Computed values

HfH(NH2)Cl* fragmentation step giving HfHCl* + NH2* on a HfN(100) slab with an Hf/N mixed termination by rev-vdW-DF2 → Hf-N distance in the transition state (breaking bond) 3.15 Å, magnitude of the transition state's imaginary frequency (rigid slab) 201 cm-1, net Bader charge on the adsorbate in the transition state -0.88 e, zero-point correction to the forward barrier -0.02 eV